amorphous In-Ga-Zn-O (In:Ga:Zn = 1:3:2), O atom (bonded to 1 In and 2 Ga; 2.25 Å from the defect) at an O vacancy (charge +2; the missing O was bonded to 1 In and 2 Ga; nearest metals Ga at 2.2 Å, In at 2.6 Å, Ga at 3.0 Å, Zn at 3.4 Å and In at 3.5 Å); LAK on r2SCAN geometries (remark: such values missed their lab check; a learned potential made the glass; includes a lasting rearrangement of the glass; the sign means little, as η is near 1); nuclear quadrupole coupling constant C_Q of ¹⁷O: 4.28 MHz
amorphous In-Ga oxide (In:Ga = 3:1), O atom (bonded to 2 In and 1 Ga at 1.83 to 2.09 Å), defect-free, quenched sample 1; r²SCAN (remark: such values missed their lab check; a learned potential made the glass); nuclear quadrupole coupling constant C_Q of ¹⁷O: 5.37 MHz; η (EFG): 0.29
amorphous In-Ga oxide (In:Ga = 2:1), O atom (bonded to 3 In and 1 Ga at 1.90 to 2.45 Å), defect-free, quenched sample 2; r²SCAN (remark: such values missed their lab check; a learned potential made the glass); nuclear quadrupole coupling constant C_Q of ¹⁷O: 1.62 MHz; η (EFG): 0.70
a-InGaO (In:Ga = 1:2), O atom (bonded to 3 In; to 3 In and 1 Ga without the defect; 2.98 Å from the defect) at an O vacancy holding two H (charge +2; as one H on metal and a hydroxyl; the missing O was bonded to 1 In and 2 Ga; nearest metals Ga at 1.8 Å, In at 2.1 Å, Ga at 2.2 Å, In at 3.3 Å and Ga at 3.6 Å); LAK on r2SCAN geometries (remark: such values missed their lab check; a learned potential made the glass; the structure isn't a minimum in HSE06); nuclear quadrupole coupling constant C_Q of ¹⁷O: -2.18 MHz
amorphous In-Ga-Zn-O (In:Ga:Zn = 2:2:1), O atom (bonded to 1 In, 2 Ga and 1 Zn at 1.85 to 2.35 Å), undefected host, quenched structure no. 1; r2SCAN with semicore states (remark: such values missed their lab check; a learned potential made the glass); nuclear quadrupole coupling constant C_Q of ¹⁷O: 2.42 MHz
a-InGaZnO4 obtained at a quenching rate of 270 K ps⁻¹, O atom (bonded to 1 In and 3 Ga; 2.94 Å from the defect) at interstitial H (charge -1; as H on metal; nearest metals Zn at 1.6 Å, In at 1.9 Å, Zn at 2.9 Å, In at 3.1 Å and Ga at 3.2 Å); r²SCAN (remark: such values missed their lab check; a learned potential made the glass; usually not the lowest form at this charge); nuclear quadrupole coupling constant C_Q of ¹⁷O: 0.98 MHz; η (EFG): 0.28
amorphous In-Ga-Zn-O (In:Ga:Zn = 3:1:1), O atom (of a hydroxyl; neighbours Zn at 1.99 Å (which has 4 O), In at 2.13 Å (5 O), Zn at 2.41 Å (5 O); H at 1.000 Å; 1.0 Å from the defect) at interstitial H (charge +1; as a hydroxyl; nearest metals Zn at 2.4 Å, Zn at 2.4 Å, In at 2.6 Å, Zn at 2.8 Å and Zn at 2.9 Å); HSE06 on r2SCAN geometries (remark: such values missed their lab check; a learned potential made the glass; the sign means little, as η is near 1); nuclear quadrupole coupling constant C_Q of ¹⁷O: 4.03 MHz; η (EFG): 0.88
amorphous In-Ga-Zn-O (In:Ga:Zn = 10:1:1), O atom (bonded to 4 In at 2.08 to 2.29 Å), undefected host, quenched structure no. 4; LAK on r2SCAN geometries (remark: such values missed their lab check; a learned potential made the glass); nuclear quadrupole coupling constant C_Q of ¹⁷O: 2.75 MHz
a-InGaO (In:Ga = 1:1), O atom (bonded to 3 In and 1 Ga; to 2 In and 1 Ga without the defect; 3.55 Å from the defect) at interstitial H (charge +1; as a hydroxyl; nearest metals In at 2.7 Å, Ga at 2.7 Å, In at 2.7 Å, Ga at 2.8 Å and In at 2.9 Å); r²SCAN (remark: such values missed their lab check; a learned potential made the glass; includes a lasting rearrangement of the glass); nuclear quadrupole coupling constant C_Q of ¹⁷O: -2.27 MHz; η (EFG): 0.74
amorphous In-Ga-Zn-O (In:Ga:Zn = 1:1:2), O atom (bonded to 1 In, 1 Ga and 2 Zn; 2.68 Å from the defect) at an O vacancy (charge 0; the missing O was bonded to 2 In and 2 Zn; nearest metals Zn at 1.7 Å, In at 2.0 Å, In at 2.1 Å, Zn at 2.4 Å and In at 3.2 Å); HSE06 on r2SCAN geometries (remark: such values missed their lab check; a learned potential made the glass); nuclear quadrupole coupling constant C_Q of ¹⁷O: -3.56 MHz
amorphous In-Ga-Zn-O (In:Ga:Zn = 3:1:2), O atom (bonded to 3 In and 1 Zn; 3.57 Å from the defect) at interstitial H (charge -1; as a hydroxyl; nearest metals Zn at 2.2 Å, In at 2.4 Å, In at 2.6 Å, In at 2.7 Å and Ga at 3.0 Å); LAK on r2SCAN geometries (remark: such values missed their lab check; a learned potential made the glass; metals trap two of the electrons, and in HSE06 such forms are almost never as stable as charge +1); nuclear quadrupole coupling constant C_Q of ¹⁷O: 2.36 MHz
a-GaZnO (Ga:Zn = 1:5), O atom (bonded to 4 Zn; 3.21 Å from the defect) at interstitial H (charge -1; as a hydroxyl; nearest metals Zn at 2.5 Å, Zn at 2.5 Å, Zn at 2.6 Å, Zn at 2.6 Å and Zn at 3.1 Å); r²SCAN (remark: such values missed their lab check; a learned potential made the glass; metals trap two of the electrons, and in HSE06 such forms are almost never as stable as charge +1; includes a lasting rearrangement of the glass); nuclear quadrupole coupling constant C_Q of ¹⁷O: 2.55 MHz; η (EFG): 0.40